DFT results

According to r2SCAN+rVV10, Br adatom on clean NiAl(110) (coverage of 1.08 nm⁻²) has a shortest Br-Ni bond length between adsorbate and surface of 2.55 angstrom and a shortest Br-Al bond length between adsorbate and surface of 2.53 angstrom.